Computed values

Compound  Space group  Case  Functional  Remark  Result
NbWS4  P1  -  HSE06+D3(BJ)  -  density of states N(E) averaged over approximately E_F ± 0.4 eV 0.323 states/eV per atom
FeGe2  I4/mcm  Rh substituting for Ge, 1 in 16  r2SCAN+rVV10  -  density of states N(E) averaged over approximately E_F ± 0.4 eV 0.470 states/eV per atom; spin polarization P close to the Fermi level -19.01 %; total magnetic moment per cell 14.99 μ_B; highest spin magnetic moment among all atomic sites 2.237 μ_B
Ag₄Cu  P4/mmm  magnesium substituting for silver (site 5 of 5), 6.25% Mg  r2SCAN+SOC  doubtful: differences from other cells or methods may come from unequal k-meshes, smearings or other settings  density of states N(E) averaged over approximately E_F ± 0.4 eV 0.265 states/eV per atom
TaPd₂Cu  P4/mmm  -  N12  -  density of states N(E) averaged over approximately E_F ± 0.4 eV 0.594 states/eV per atom
Hf₂Si  I4/mcm  chromium substituting for hafnium, 1 in 16  DFT-PBEsol  -  density of states N(E) averaged over approximately E_F ± 0.4 eV 0.490 states/eV per atom
V₂Pt₉Zn  P4/mmm  neutral vacancy on the platinum sublattice (site 1 of 4), 48-atom cell  DFT-PBEsol  -  density of states N(E) averaged over approximately E_F ± 0.4 eV 0.857 states/eV per atom; spin polarization P close to the Fermi level 38.31 %; total magnetic moment per cell 4.862 μ_B; highest spin magnetic moment among all atomic sites 0.809 μ_B
ordered W₀.₅Mo₀.₅Pt  P4/mmm  -  r2SCAN+D3(BJ)  -  density of states N(E) averaged over approximately E_F ± 0.4 eV 0.724 states/eV per atom
Y₂Ni₆Al₃Tl  C2/m  -  TM  -  density of states N(E) averaged over approximately E_F ± 0.4 eV 0.765 states/eV per atom